DFT results

yttrium metaborate [Pbcn] by r2SCAN+rVV10 → shear modulus 62 GPa, Young's modulus 160 GPa